Relaxed structures from a DFT study of an In vacancy near the interface of Al2O3 on As-terminated In0.5Ga0.5As(001)

They can include metastable forms and reference structures, such as a clean host or a free molecule. Learned potentials proposed many of the starting structures, and made any amorphous part.

A periodic cell (Al58As56Ga24H4In23O81, charge +3), relaxed in r2SCAN:
246
Lattice="11.849 0 0 0 11.7451 0 -0.5169 -0.4714 31.2563" pbc="T T T"
As 0.787 0.886 0.334
As 7.938 2.099 0.253
As 3.966 4.72 0.331
As 8.167 7.65 0.288
As 0.543 6.365 0.48
As 10.672 4.537 0.592
H 5.022 5.792 0.567
As 9.618 9.648 0.594
As 3.469 9.402 0.692
Ga 8.55 0.016 1.604
In 5.7 3.032 1.65
In 5.832 8.721 1.557
Ga 2.566 11.502 1.63
As 0.113 2.772 1.888
Ga 9.045 5.887 1.946
In 11.657 8.54 1.88
Ga 2.4 5.762 2.105
As 4.089 1.358 2.977
As 10.177 1.425 2.993
As 7.4 4.404 3.128
As 4.183 7.225 3.188
As 7.325 10.228 3.161
As 1.397 10.075 3.284
As 10.209 7.226 3.582
In 0.333 5.567 4.342
Ga 8.819 2.903 4.547
In 5.714 -0.035 4.604
In 11.635 11.626 4.6
In 5.757 5.766 4.658
Ga 2.87 8.68 4.705
Ga 8.698 8.776 4.735
Ga 3.057 2.53 4.859
As 10.292 4.351 5.928
As 7.416 1.409 6.006
As 1.414 1.29 6.13
As 4.184 4.266 6.132
As 1.501 7.179 6.105
As 7.333 7.263 6.123
As 4.199 10.205 6.12
As 10.076 10.224 6.15
Ga 8.82 5.786 7.458
In 11.695 8.666 7.539
Ga 8.705 -0.048 7.57
In 5.832 2.799 7.592
In 11.689 2.86 7.56
Ga 2.8 5.756 7.61
In 5.767 8.733 7.63
Ga 2.828 11.603 7.625
As 10.117 1.361 9.012
As 7.439 4.337 8.976
As 4.19 7.2 9.044
As 10.1 7.224 9.023
As 1.453 10.119 9.036
As 4.207 1.338 9.052
As 1.455 4.288 9.053
As 7.39 10.207 9.05
In -0.154 -0.121 10.499
Ga 2.835 2.83 10.505
Ga 8.76 2.849 10.457
In 5.782 5.743 10.514
In 11.658 5.741 10.523
Ga 2.811 8.649 10.516
Ga 8.739 8.72 10.515
In 5.798 -0.104 10.574
As 1.435 1.39 11.934
As 7.416 1.434 11.957
As 10.114 4.223 11.993
As 4.195 4.252 11.998
As 1.421 7.196 11.971
As 7.368 7.23 11.958
As 4.229 10.065 11.952
As 10.123 10.174 11.993
Ga 2.837 -0.127 13.267
Ga 8.787 0 13.434
Ga 2.725 5.678 13.431
Ga 8.694 5.712 13.379
In -0.141 2.8 13.549
In 5.849 2.856 13.528
In -0.173 8.673 13.495
In 5.801 8.648 13.553
As 4.198 1.253 14.745
As 10.016 7.131 14.843
As 1.51 10.243 14.78
As 7.454 10.28 14.846
As 4.062 7.112 14.862
As 7.364 4.42 15.026
As 10.138 1.357 15.085
As 1.414 4.269 15.072
Ga 2.913 8.834 16.229
Ga 2.816 2.566 16.312
Ga 8.796 8.769 16.274
In 5.656 -0.207 16.358
Ga 8.717 2.936 16.481
In 5.535 5.723 16.535
In 11.549 5.771 16.484
In -0.134 -0.224 16.567
As 0.798 7.973 17.453
As 6.619 7.96 17.491
As 2.075 0.634 17.662
As 4.56 3.546 17.695
H 8.432 0.329 17.756
As 7.325 1.368 17.772
As 4.697 9.571 17.817
As 10.668 9.456 17.867
As 9.998 4.5 18.241
H 1.127 7.724 18.911
Al 3.01 3.945 19.413
O 9.617 -0.272 19.739
O 1.402 4.652 19.753
O 6.864 5.894 19.82
O -0.009 1.936 19.933
Al -0.16 3.726 19.872
Al 6.909 7.839 19.91
Al 1.564 1.022 20.025
Al 8.621 5.705 19.977
Al 7.432 1.742 20.225
O 6.929 9.612 20.187
O 4.523 0.307 20.324
O 8.769 7.48 20.394
Al 10.394 1.037 20.498
O 9.114 2.319 20.524
O 2.756 2.427 20.462
Al 8.335 10.656 20.518
O 3.809 5.144 20.552
O 6.032 2.762 20.727
Al 5.646 10.813 20.692
Al 4.444 1.91 20.804
Al 5.456 5.744 20.872
O 7.139 0.157 20.981
Al 2.119 5.823 21.045
O 5.437 7.513 21.084
O 1.143 -0.152 21.234
O 2.622 7.499 21.431
O 11.142 3.835 21.6
O 8.726 4.952 21.606
O 0.367 6.379 21.606
Al 9.835 8.228 21.668
O -0.317 8.881 21.846
O 9.117 9.854 21.888
Al 9.311 3.313 22.017
Al 4.13 8.302 22.033
O 4.73 10.019 22.056
O 10.501 0.738 22.28
O 6.212 5.122 22.404
Al 1.064 7.84 22.405
Al 0.644 10.395 22.355
O 4.328 2.652 22.513
Al 6.126 3.324 22.473
O 1.965 4.764 22.522
O 7.754 2.554 22.642
Al 0.156 4.986 22.639
Al 2.698 3.255 22.923
Al 7.894 5.888 22.927
O 9.261 7.151 22.995
O 1.915 9.39 23.05
Al 9.719 10.832 23.229
Al 11.386 1.849 23.353
O 1.225 2.418 23.378
Al 4.761 10.965 23.614
O 5.862 0.746 23.744
O 10.065 2.997 23.681
O 4.082 7.713 23.746
O 11.402 10.721 23.82
O 8.457 0.014 24.019
Al 7.454 1.466 24.006
O 1.205 7.289 24.117
O 3.51 0.506 24.17
O 7.065 7.061 24.239
O 6.065 3.154 24.326
O 11.424 5.157 24.337
O 8.275 4.848 24.398
O 6.106 10.013 24.412
Al 4.62 1.921 24.476
O 9.036 9.433 24.548
Al 8.783 7.71 24.627
Al 2.557 8.556 24.581
O 3.212 3.304 24.696
Al 5.379 7.191 24.814
Al 9.923 4.294 24.903
O 3.732 9.957 24.892
O -0.104 1.39 25.05
Al 7.697 10.446 24.987
Al 6.648 4.62 25.134
Al 1.46 2.362 25.28
O 5.095 5.488 25.309
Al -0.173 -0.314 25.409
Al 0.784 6.076 25.352
Al 2.984 -0.313 25.717
O 7.876 1.657 25.806
Al 3.597 4.624 25.872
O 2.442 5.884 25.983
O 9.55 6.957 25.965
Al 5.294 9.848 26.03
O 1.308 10.744 26.007
O 2.421 1.289 26.334
O 4.923 1.938 26.297
O 0.934 3.662 26.299
O 2.191 8.423 26.348
O 9.828 3.448 26.449
O 5.309 8.088 26.358
O 10.285 -0.002 26.508
Al 9.52 1.645 26.578
O 7.086 10.273 26.629
Al 6.542 2.311 26.775
O 6.781 4.079 26.789
O 4.367 11.088 26.935
O 0.265 6.669 26.972
Al 10.55 7.539 27.254
O 11.118 9.231 27.306
Al 1.102 9.53 27.379
O 3.509 3.84 27.502
Al 2.137 6.971 27.497
Al 3.484 2.023 27.563
Al 1.054 3.626 28.031
Al 10.587 10.806 28.025
Al 5.188 7.603 28.086
Al 9.651 3.684 28.281
O 3.809 6.511 28.294
Al 7.651 10.016 28.292
O 9.349 1.907 28.356
Al 6.717 4.804 28.401
O 8.338 8.451 28.406
O 6.867 2.03 28.453
O 6.562 6.545 28.466
O 0.409 11.105 28.495
O 1.818 2.119 28.674
O 11.297 4.094 28.719
O 1.661 5.259 28.736
O 1.742 8.421 28.701
Al 4.715 11.206 28.693
O 8.432 4.864 28.824
O 10.288 6.745 28.845
O 4.67 9.139 28.839
O 9.017 11.097 28.768
O 4.416 1.324 28.943
Al 3.577 4.875 29.027
Al 8.395 6.834 29.096
O 6.512 11.176 29.053
Al 7.985 0.809 29.204
O 5.373 4.091 29.31
Al -0.1 5.745 29.271
O 2.931 11.033 29.262
Al 1.512 0.467 29.392
Al 3.023 9.258 29.615
Al 5.637 2.336 29.719
H 9.539 9.312 30.417

A periodic cell (Al58As56Ga24H4In23O81, charge +3), relaxed in r2SCAN:
246
Lattice="11.849 0 0 0 11.7451 0 -0.5169 -0.4714 31.2563" pbc="T T T"
As 4.092 4.705 0.187
As 8.119 7.775 0.229
As 7.982 2.088 0.25
As 0.917 0.775 0.393
H 5.165 5.76 0.41
As 0.421 6.344 0.562
As 9.65 9.7 0.615
As 3.509 9.468 0.691
As 11.712 2.732 1.499
In 5.716 2.964 1.593
In 5.812 8.786 1.606
Ga 8.581 0.029 1.671
Ga 2.463 5.714 1.74
In -0.014 8.607 1.717
Ga 2.688 11.522 1.756
Ga 8.728 6.264 2.079
As 4.163 1.346 3.027
As 10.222 1.412 3.056
As 7.381 4.428 3.07
As 4.088 7.165 3.085
As 1.31 3.987 3.153
As 7.324 10.232 3.215
As 1.386 10.111 3.322
As 10.241 7.41 3.508
Ga 8.762 2.884 4.542
Ga 2.791 2.688 4.635
In 5.682 5.763 4.647
In 11.693 5.596 4.704
Ga 2.814 8.615 4.665
In 11.636 11.616 4.698
In 5.678 11.667 4.652
Ga 8.672 8.783 4.795
As 7.364 1.398 6.014
As 1.426 1.306 6.147
As 4.116 4.222 6.073
As 1.44 7.143 6.104
As 7.263 7.25 6.122
As 4.123 10.153 6.114
As 10.022 4.256 6.159
As 10.039 10.225 6.212
Ga 8.664 -0.042 7.604
In 5.757 2.804 7.568
In 11.674 2.803 7.61
Ga 2.789 5.711 7.585
Ga 8.643 5.782 7.589
In 11.676 8.649 7.573
In 5.713 8.722 7.642
Ga 2.775 11.589 7.625
As 4.152 1.339 9.049
As 7.295 4.312 9.05
As 4.122 7.191 9.044
As 10.028 7.229 9.04
As 10.054 1.359 9.063
As 1.412 4.295 9.06
As 1.403 10.128 9.06
As 7.324 10.211 9.061
In 11.646 -0.135 10.528
Ga 2.786 2.822 10.514
Ga 8.698 2.852 10.493
In 11.608 5.745 10.524
Ga 2.759 8.649 10.526
Ga 8.683 8.727 10.532
In 5.743 -0.097 10.584
In 5.688 5.75 10.571
As 1.38 1.393 11.95
As 7.341 1.442 11.986
As 10.051 4.244 11.998
As 4.116 4.251 12.041
As 1.356 7.212 11.973
As 7.297 7.248 11.974
As 4.172 10.079 11.966
As 10.064 10.172 12.016
Ga 2.783 -0.115 13.293
Ga 8.726 -0.006 13.431
Ga 2.661 5.708 13.441
Ga 8.644 5.73 13.386
In -0.188 2.814 13.541
In -0.217 8.674 13.514
In 5.795 2.864 13.568
In 5.751 8.672 13.573
As 4.144 1.248 14.791
As 1.465 10.247 14.803
As 4.01 7.137 14.877
As 9.955 7.144 14.858
As 7.405 10.294 14.868
As 7.323 4.442 15.039
As 10.071 1.379 15.056
As 1.344 4.308 15.054
Ga 2.788 2.672 16.296
Ga 2.869 8.84 16.263
Ga 8.76 8.785 16.289
In 5.639 -0.198 16.39
In -0.242 -0.246 16.511
Ga 8.684 2.949 16.484
In 5.504 5.751 16.534
In 11.498 5.792 16.491
As 0.753 7.979 17.473
As 6.582 7.978 17.505
As 1.828 0.846 17.62
As 4.564 3.566 17.683
H 8.427 0.342 17.755
As 7.315 1.377 17.787
As 10.629 9.465 17.896
As 4.669 9.579 17.854
As 9.994 4.491 18.247
H 1.07 7.717 18.93
Al 3.025 3.952 19.408
O 9.619 -0.254 19.746
O 1.418 4.656 19.752
O 6.878 5.899 19.816
Al -0.147 3.734 19.869
Al 6.92 7.845 19.914
Al 1.591 1.042 20.048
O 0.011 1.945 19.966
Al 8.633 5.709 19.973
Al 7.447 1.748 20.233
O 6.943 9.619 20.186
O 4.522 0.314 20.314
O 8.781 7.485 20.393
Al 10.406 1.046 20.505
O 9.13 2.327 20.53
O 2.777 2.433 20.457
Al 8.343 10.664 20.524
O 3.827 5.146 20.552
O 6.044 2.768 20.73
Al 5.649 10.817 20.675
Al 4.46 1.914 20.813
Al 5.473 5.747 20.871
O 7.141 0.162 20.982
Al 2.141 5.826 21.042
O 5.457 7.516 21.088
O 1.183 -0.152 21.231
O 2.647 7.503 21.419
O 11.151 3.854 21.595
O 8.739 4.961 21.603
O 0.391 6.389 21.595
Al 9.858 8.234 21.661
O -0.293 8.893 21.837
O 9.137 9.858 21.885
Al 9.329 3.326 22.017
Al 4.149 8.311 22.028
O 4.749 10.028 22.049
O 10.527 0.737 22.284
O 6.229 5.128 22.404
Al 1.093 7.852 22.386
Al 0.673 10.402 22.353
O 4.339 2.657 22.517
Al 6.142 3.33 22.475
O 1.979 4.763 22.519
O 7.772 2.561 22.639
Al 0.173 4.998 22.628
Al 2.711 3.259 22.941
Al 7.915 5.9 22.921
O 9.295 7.155 22.992
O 1.95 9.398 23.036
Al 9.748 10.829 23.225
Al 11.402 1.849 23.362
O 1.241 2.416 23.396
Al 4.789 10.97 23.609
O 5.885 0.753 23.737
O 10.086 3.003 23.679
O 4.109 7.715 23.738
O 11.432 10.723 23.817
O 8.483 0.011 24.008
Al 7.482 1.464 23.996
O 1.239 7.302 24.092
O 3.535 0.508 24.17
O 7.093 7.07 24.225
O 6.083 3.159 24.324
O -0.397 5.163 24.328
O 8.303 4.856 24.389
O 6.136 10.02 24.406
Al 4.642 1.923 24.477
O 9.069 9.435 24.544
Al 8.813 7.712 24.625
Al 2.587 8.562 24.572
O 3.228 3.305 24.705
Al 5.407 7.193 24.802
Al 9.95 4.305 24.897
O 3.764 9.96 24.884
Al 7.728 10.447 24.983
O -0.102 1.391 25.063
Al 6.68 4.62 25.126
Al 1.467 2.362 25.305
O 5.13 5.491 25.31
Al 0.816 6.097 25.32
Al -0.15 -0.321 25.41
Al 3.013 -0.314 25.715
O 7.915 1.66 25.792
Al 3.629 4.627 25.865
O 2.46 5.871 25.961
O 9.559 6.957 25.975
Al 5.324 9.849 26.022
O 1.336 10.739 25.998
O 2.443 1.283 26.339
O 4.951 1.938 26.295
O 0.929 3.638 26.342
O 5.345 8.089 26.344
O 2.231 8.419 26.339
O 9.865 3.458 26.444
O 10.304 -0.017 26.504
Al 9.561 1.644 26.566
O 7.117 10.27 26.624
Al 6.576 2.305 26.762
O 6.842 4.071 26.772
O 0.3 6.696 26.913
O 4.396 11.083 26.932
Al 10.6 7.526 27.243
O 11.151 9.226 27.303
Al 1.135 9.521 27.368
O 3.535 3.837 27.486
Al 2.142 6.955 27.488
Al 3.504 2.024 27.566
Al 10.618 10.798 28.021
Al 1.051 3.63 28.071
Al 5.221 7.592 28.066
O 9.388 1.909 28.345
Al 9.691 3.686 28.261
O 3.839 6.503 28.261
Al 7.678 10.014 28.288
O 6.905 2.003 28.434
Al 6.771 4.801 28.378
O 6.609 6.54 28.44
O 8.367 8.455 28.422
O 0.439 11.108 28.488
O 1.841 2.117 28.693
O 1.664 5.272 28.736
O 1.777 8.418 28.691
Al 4.746 11.206 28.69
O 11.304 4.079 28.815
O 8.476 4.856 28.84
O 10.326 6.733 28.832
O 4.705 9.12 28.833
O 9.048 11.095 28.761
O 4.446 1.32 28.937
Al 3.613 4.872 28.989
Al 8.447 6.825 29.059
O 6.539 11.166 29.054
Al 8.019 0.8 29.197
O 5.437 4.074 29.256
O 2.967 11.023 29.261
Al 1.544 0.454 29.401
Al -0.087 5.737 29.41
Al 3.061 9.246 29.598
Al 5.677 2.333 29.696
H 9.473 9.414 30.419

A periodic cell (Al58As56Ga24H4In23O81, charge +3), relaxed in r2SCAN:
246
Lattice="11.849 0 0 0 11.7451 0 -0.5169 -0.4714 31.2563" pbc="T T T"
As 7.931 2.078 0.209
As 4.159 4.779 0.215
H 5.257 5.827 0.344
As 0.657 6.602 0.282
As 8.45 7.662 0.268
As 1.318 1.29 0.427
As 9.718 9.788 0.614
As 3.882 9.505 0.949
As 11.32 4.544 1.122
In 6.349 8.847 1.417
In 5.744 3.046 1.612
Ga 2.552 5.928 1.678
Ga 8.637 0.196 1.823
In 11.754 8.636 1.837
Ga 2.646 11.632 1.78
Ga 9.31 5.883 1.991
As 3.952 7.675 2.754
As 10.24 1.758 2.858
As 4.113 1.509 3.028
As 7.428 4.531 3.01
As 1.141 4.478 3.057
As 1.274 10.303 3.299
As 7.339 10.381 3.251
As 10.161 7.494 3.56
Ga 2.616 2.896 4.472
Ga 8.738 2.922 4.488
In 5.826 5.952 4.522
In 5.637 0.096 4.644
In 11.447 0.188 4.55
Ga 2.718 8.889 4.645
Ga 8.684 8.972 4.793
In 11.7 5.885 4.869
As 4.027 4.506 5.845
As 1.351 1.479 6.044
As 7.32 1.55 6.025
As 9.983 4.377 6.111
As 7.264 7.441 6.107
As 4.104 10.319 6.101
As 1.464 7.416 6.173
As 10.055 10.422 6.178
In 5.661 3.034 7.434
Ga 8.63 5.893 7.548
Ga 2.73 0.041 7.551
Ga 8.634 0.102 7.585
In 11.634 2.953 7.573
Ga 2.789 5.9 7.552
In 5.679 8.873 7.63
In 11.644 8.883 7.603
As 4.12 1.529 8.965
As 10.036 1.494 9.043
As 1.403 4.446 9.003
As 7.244 4.447 8.996
As 4.122 7.33 9.047
As 10.007 7.372 8.999
As 7.311 10.343 9.045
As 1.401 10.33 9.06
Ga 8.652 2.972 10.447
In 11.616 0.018 10.534
In 5.704 0.066 10.511
Ga 2.758 2.969 10.47
In 11.587 5.878 10.479
Ga 2.738 8.797 10.498
Ga 8.664 8.845 10.513
In 5.676 5.873 10.56
As 1.377 1.53 11.936
As 1.341 7.333 11.947
As 4.169 10.215 11.926
As 7.321 1.548 11.956
As 4.104 4.36 12.021
As 10.032 4.356 11.952
As 7.297 7.353 11.965
As 10.053 10.279 12.006
Ga 2.766 -0.008 13.266
Ga 8.698 0.087 13.41
Ga 2.644 5.811 13.411
Ga 8.635 5.821 13.37
In -0.216 2.933 13.515
In 5.774 2.957 13.542
In 5.732 8.779 13.535
In 11.614 8.769 13.508
As 4.141 1.328 14.773
As 1.467 10.339 14.792
As 4.003 7.228 14.852
As 9.955 7.213 14.86
As 7.391 10.369 14.857
As 10.064 1.458 15.028
As 1.341 4.39 15.045
As 7.318 4.514 15.027
Ga 2.774 2.725 16.281
Ga 8.745 8.85 16.281
Ga 2.86 8.912 16.258
In 5.615 -0.141 16.377
In -0.249 -0.161 16.498
Ga 8.675 3.003 16.463
In 5.481 5.812 16.502
In 11.49 5.845 16.502
As 0.746 8.047 17.459
As 6.58 8.009 17.51
As 1.858 0.865 17.615
H 8.422 0.377 17.711
As 4.544 3.622 17.673
As 7.313 1.415 17.762
As 10.622 9.536 17.875
As 4.68 9.628 17.863
As 10.009 4.485 18.254
H 1.076 7.81 18.919
Al 3.009 3.916 19.425
O 9.569 -0.292 19.75
O 1.401 4.612 19.792
O 6.861 5.852 19.826
Al -0.159 3.685 19.897
Al 6.899 7.785 19.922
O -0.001 1.891 19.99
Al 8.621 5.656 19.979
Al 1.587 0.991 20.053
Al 7.437 1.699 20.212
O 6.917 9.547 20.225
O 4.462 0.252 20.339
O 8.772 7.43 20.388
Al 10.387 0.99 20.504
O 9.12 2.275 20.537
O 2.768 2.396 20.484
Al 8.306 10.61 20.533
O 3.809 5.084 20.596
Al 5.597 10.744 20.648
O 6.029 2.71 20.735
Al 4.447 1.854 20.826
O 7.093 0.111 20.946
Al 5.459 5.682 20.888
Al 2.118 5.76 21.091
O 5.43 7.447 21.108
O 1.188 -0.221 21.23
O 2.61 7.434 21.472
O 11.144 3.791 21.63
O 8.72 4.892 21.607
O 0.366 6.311 21.675
Al 9.846 8.173 21.656
O -0.3 8.824 21.851
O 9.131 9.801 21.879
Al 9.323 3.264 22.029
Al 4.122 8.232 22.057
O 4.718 9.949 22.052
O 10.522 0.66 22.283
O 6.218 5.055 22.422
Al 0.686 10.327 22.351
O 4.34 2.57 22.538
Al 6.137 3.256 22.483
Al 1.056 7.774 22.458
O 7.768 2.492 22.649
O 1.977 4.7 22.569
Al 0.17 4.911 22.697
Al 2.71 3.183 22.936
Al 7.903 5.822 22.932
O 9.277 7.082 22.978
O 1.935 9.316 23.083
Al 9.768 10.781 23.2
Al 11.405 1.771 23.361
O 1.241 2.339 23.385
Al 4.786 10.878 23.608
O 5.891 0.659 23.736
O 10.083 2.921 23.695
O 4.082 7.624 23.772
O 11.44 10.646 23.816
O 8.483 -0.073 23.99
Al 7.485 1.381 23.991
O 3.54 0.394 24.179
O 7.092 6.991 24.249
O 1.159 7.263 24.2
O 6.078 3.069 24.337
O 8.29 4.776 24.407
O -0.405 5.075 24.401
O 6.128 9.921 24.403
Al 4.64 1.821 24.473
O 9.079 9.355 24.546
Al 8.83 7.635 24.611
Al 2.561 8.48 24.627
O 3.223 3.203 24.71
Al 5.401 7.106 24.815
Al 9.932 4.212 24.923
O 3.767 9.853 24.917
O -0.075 1.286 25.046
Al 7.728 10.358 24.95
Al 6.66 4.533 25.138
Al 1.487 2.256 25.3
O 5.105 5.406 25.323
Al 0.725 6.059 25.445
Al -0.119 11.325 25.412
Al 3.02 11.317 25.734
O 7.938 1.567 25.782
Al 3.591 4.537 25.868
O 9.659 6.888 25.917
O 2.398 5.771 26.002
Al 5.337 9.753 26.03
O 1.348 10.608 26.025
O 2.459 1.165 26.333
O 4.97 1.785 26.283
O 0.948 3.496 26.372
O 5.365 7.996 26.372
O 2.227 8.297 26.415
O 10.368 -0.084 26.541
O 9.855 3.364 26.466
Al 9.572 1.553 26.582
O 7.138 10.189 26.604
Al 6.586 2.195 26.742
O 6.832 3.97 26.781
O 4.381 10.921 26.996
O 0.25 6.562 27.164
Al 10.373 7.586 27.341
O 11.185 9.166 27.372
O 3.584 3.709 27.465
Al 2.208 6.835 27.544
Al 1.169 9.415 27.453
Al 3.537 1.893 27.557
Al 1.096 3.461 28.096
Al 5.249 7.465 28.08
Al 10.707 10.764 28.065
O 8.54 8.315 28.204
Al 7.77 9.893 28.232
Al 9.706 3.577 28.292
O 3.89 6.362 28.251
O 6.92 1.835 28.396
O 9.415 1.8 28.369
Al 6.785 4.683 28.395
O 6.65 6.443 28.473
O 0.547 10.984 28.549
O 1.925 1.973 28.69
O 1.749 5.113 28.713
Al 4.793 11.05 28.742
O 11.339 4.008 28.756
O 10.244 6.624 28.843
O 1.837 8.277 28.79
O 9.101 10.987 28.766
O 4.471 1.165 28.933
O 8.475 4.721 28.873
O 4.752 8.928 28.943
Al 3.647 4.727 28.983
Al -0.041 5.741 29.003
Al 8.435 6.732 29.088
O 6.597 10.973 29.063
Al 8.043 0.682 29.213
O 5.449 3.933 29.247
O 3.079 10.816 29.44
Al 1.675 0.307 29.49
Al 5.711 2.188 29.677
Al 3.13 9.039 29.726
H 9.661 9.444 30.442

A periodic cell (Al58As56Ga24H4In23O81, net moment 1 μB), relaxed in r2SCAN:
246
Lattice="11.849 0 0 0 11.7451 0 -0.5169 -0.4714 31.2563" pbc="T T T"
As 3.968 4.662 0.082
As 8.217 7.69 0.261
As 0.991 0.724 0.414
As 8.514 1.808 0.393
H 5.143 5.573 0.391
As 0.332 6.208 0.591
As 3.55 9.381 0.631
As 9.802 9.564 0.632
In 6.062 2.689 1.268
As 11.721 2.624 1.555
In 5.837 8.673 1.618
Ga 2.456 5.64 1.712
In 0.137 8.511 1.733
Ga 2.834 11.478 1.703
Ga 8.825 11.581 1.764
Ga 8.915 6.125 2.055
As 4.357 1.324 2.926
As 7.495 4.279 2.961
As 4.183 7.03 3.086
As 10.377 1.262 3.2
As 1.389 3.901 3.173
As 7.414 10.098 3.221
As 1.545 10.046 3.303
As 10.348 7.339 3.525
Ga 8.858 2.792 4.527
Ga 2.954 2.62 4.573
In 5.809 5.613 4.573
Ga 2.937 8.528 4.644
In 5.78 11.606 4.599
In -0.059 5.516 4.72
Ga 8.752 8.674 4.806
In -0.029 11.487 4.776
As 7.458 1.31 6.018
As 4.244 4.131 6.076
As 1.543 7.073 6.106
As 7.349 7.122 6.115
As 4.241 10.082 6.101
As 1.6 1.238 6.151
As 10.108 4.171 6.164
As 10.139 10.118 6.225
In -0.067 2.706 7.576
In 5.852 2.707 7.574
Ga 2.89 5.625 7.56
Ga 8.735 5.692 7.593
In -0.082 8.553 7.591
In 5.811 8.627 7.612
Ga 2.902 11.508 7.629
Ga 8.765 11.615 7.594
As 1.498 4.212 9.045
As 4.205 7.117 9.037
As 4.256 1.252 9.086
As 10.149 1.286 9.057
As 7.384 4.227 9.069
As 10.113 7.141 9.068
As 1.496 10.054 9.068
As 7.411 10.127 9.056
Ga 2.859 2.746 10.508
Ga 8.787 2.771 10.5
In -0.152 5.64 10.526
Ga 2.84 8.556 10.522
Ga 8.765 8.661 10.533
In -0.115 11.542 10.524
In 5.764 5.679 10.557
In 5.841 11.551 10.597
As 1.446 1.335 11.964
As 7.432 1.365 12.008
As 4.178 4.194 12.042
As 10.127 4.165 12.031
As 1.421 7.121 11.986
As 7.361 7.186 11.98
As 4.237 10.004 11.974
As 10.136 10.122 12.026
Ga 2.844 -0.199 13.286
Ga 8.705 5.675 13.386
Ga 8.818 -0.056 13.47
In 5.843 2.797 13.545
Ga 2.719 5.624 13.47
In -0.136 8.61 13.49
In -0.12 2.74 13.584
In 5.804 8.597 13.58
As 4.17 1.218 14.78
As 1.462 10.224 14.798
As 4.046 7.08 14.914
As 10.007 7.112 14.855
As 7.457 10.243 14.874
As 7.348 4.397 15.039
As 10.159 1.315 15.143
As 1.416 4.213 15.128
Ga 2.883 8.83 16.243
Ga 8.819 8.754 16.303
In 5.661 -0.232 16.35
Ga 2.806 2.492 16.406
Ga 8.717 2.914 16.46
In 11.548 5.757 16.476
In 5.548 5.7 16.576
In -0.058 11.484 16.606
As 0.786 7.949 17.484
As 6.609 7.963 17.504
H 8.428 0.328 17.762
As 2.13 0.568 17.798
As 7.318 1.363 17.762
As 4.551 3.515 17.768
As 4.679 9.584 17.839
As 10.672 9.438 17.917
As 9.961 4.535 18.244
H 1.118 7.663 18.936
Al 2.98 3.985 19.432
O 9.598 -0.23 19.746
O 1.377 4.697 19.743
O 6.853 5.929 19.834
Al -0.197 3.78 19.856
Al 6.894 7.88 19.909
O -0.038 1.992 19.953
Al 8.609 5.746 19.985
Al 1.539 1.09 20.077
Al 7.426 1.777 20.19
O 6.913 9.654 20.187
O 4.506 0.391 20.327
O 8.746 7.524 20.412
Al 10.371 1.081 20.5
O 9.093 2.361 20.528
O 3.789 5.207 20.546
Al 8.311 10.702 20.52
O 2.71 2.53 20.634
Al 5.613 10.865 20.65
O 6.067 2.829 20.717
Al 4.461 2.006 20.768
Al 5.443 5.787 20.876
O 7.112 0.203 20.964
Al 2.1 5.887 21.025
O 5.424 7.556 21.083
O 1.099 -0.067 21.295
O 2.607 7.566 21.399
O 11.11 3.9 21.582
O 8.708 5.001 21.621
O 0.354 6.438 21.575
Al 9.81 8.288 21.675
O -0.343 8.941 21.84
O 9.088 9.913 21.901
Al 9.29 3.356 22.018
Al 4.117 8.359 22.012
O 4.707 10.078 22.029
O 10.459 0.778 22.284
O 6.197 5.171 22.408
Al 1.051 7.904 22.366
Al 0.602 10.451 22.378
O 4.369 2.71 22.501
Al 6.138 3.372 22.469
O 1.952 4.816 22.491
Al 0.146 5.038 22.606
O 7.755 2.596 22.671
Al 2.677 3.256 22.765
Al 7.878 5.943 22.936
O 9.254 7.209 23.006
O 1.894 9.451 23.03
Al 9.677 10.903 23.243
Al 11.374 1.889 23.33
O 1.196 2.487 23.316
Al 4.744 11.026 23.594
O 10.062 3.042 23.671
O 4.067 7.757 23.719
O 5.837 0.794 23.765
O 11.36 10.763 23.834
O 8.432 0.099 24.054
O 3.485 0.569 24.136
Al 7.403 1.546 24.062
O 1.204 7.341 24.06
O 7.046 7.127 24.204
O 6.074 3.185 24.322
O 11.396 5.222 24.292
O 8.264 4.901 24.408
O 6.085 10.068 24.391
Al 4.593 1.99 24.471
O 8.997 9.504 24.542
O 3.179 3.353 24.63
Al 8.748 7.781 24.627
Al 2.54 8.608 24.558
Al 5.361 7.216 24.783
Al 9.921 4.334 24.885
O 3.71 10.016 24.857
O -0.08 1.436 25.005
Al 7.66 10.516 24.993
Al 1.455 2.448 25.22
Al 6.651 4.624 25.159
O 5.103 5.51 25.302
Al 0.781 6.128 25.283
Al -0.185 -0.244 25.408
Al 2.963 -0.246 25.684
Al 3.565 4.667 25.821
O 7.791 1.673 25.89
O 2.432 5.946 25.914
O 9.474 7.039 25.99
Al 5.262 9.891 26.006
O 1.297 10.808 25.988
O 2.395 1.362 26.283
O 4.891 2.047 26.305
O 0.88 3.732 26.251
O 5.288 8.128 26.306
O 2.177 8.49 26.317
O 9.806 3.484 26.427
O 10.272 0.079 26.494
Al 9.45 1.686 26.606
O 7.044 10.298 26.624
O 6.816 4.096 26.807
O 0.246 6.773 26.835
Al 6.49 2.339 26.921
O 4.356 11.167 26.883
Al 10.563 7.585 27.225
O 11.097 9.294 27.275
Al 1.087 9.599 27.361
Al 3.399 2.105 27.542
O 3.394 3.916 27.46
Al 2.073 7.024 27.461
Al 1.005 3.721 27.994
Al 5.17 7.655 28.036
Al 10.556 10.857 28.006
O 3.77 6.594 28.217
Al 9.627 3.747 28.252
Al 7.608 10.082 28.296
O 9.28 1.987 28.354
Al 6.718 4.885 28.385
O 6.565 6.622 28.418
O 8.312 8.531 28.457
O 0.376 11.173 28.463
O 6.794 2.125 28.638
O 1.737 2.177 28.631
Al 4.68 11.293 28.649
O 1.569 5.39 28.669
O 1.723 8.492 28.668
O 8.981 11.162 28.712
O 11.253 4.134 28.758
O 8.431 4.931 28.832
O 10.304 6.797 28.816
O 4.666 9.205 28.755
O 4.342 1.398 28.883
Al 3.529 4.983 28.977
O 6.469 11.257 29.034
Al 8.416 6.897 29.08
O 5.312 4.221 29.175
O 2.907 11.079 29.203
Al 7.954 0.851 29.285
Al 1.484 0.514 29.391
Al -0.147 5.77 29.437
Al 3.033 9.307 29.574
Al 5.414 2.507 29.777
H 9.555 9.382 30.437
